compound  symmetry  case  experiment  theory  remark  result
Co4AgCu  Amm2  -  -  DFT-PBEsol  -  average volume per atom 11.7 Å3/atom
rhombohedral SnGeO3  R-3, #148  +2% uniaxial deformation along [11-20], cell otherwise fixed  -  r2SCAN+rVV10  doubtful  effective mass of electrons 0.86 m0
orthorhombic Xe  Fmmm, #69  -  Xe (solid, Fm-3m): refractive index 1.49 (at 488 nm, 60 K)  DD-r2SCANH  doubtful: the result may owe much to the strain of another method's geometry  strong-absorption onset (α = 10 μm⁻¹) 10.59 eV; power reflection coefficient at 589 nm 2.747 %; index of refraction n for 589 nm light 1.397; index of refraction n for 193 nm light 1.473; imaginary refractive index (193 nm) 0.000
monoclinic La2Au2CuPt3  Cm, #8  -1.2% (001) biaxial strain  -  DFT-r2SCAN  -  strain energy 2.704 meV atom⁻¹; average of the two in-plane principal stresses (tension taken as positive) -1.682 GPa